{"formula": "AlYMg (10-10)", "sg": "P-62m", "case": "film thickness 19.0 Å", "xc": "PBEsol", "N(E) within ~0.2 eV of E_F [states/eV per atom]": 0.610}